Calculated properties

MnTi3Se8 (R-3m) by r2SCAN+rVV10 => E_f -1.12 eV per atom